{"formula": "beta-trisilicon tetranitride", "case": "(H_{i}–Al_{Si}) defect complex, C1-symmetric defect with net charge 0", "xc": "PBEsol at r2SCAN's lattice", "d(H–N) at the defect [Å]": 1.086, "d(H···N) from the defect H to the closest acceptor it faces [Å]": 1.633}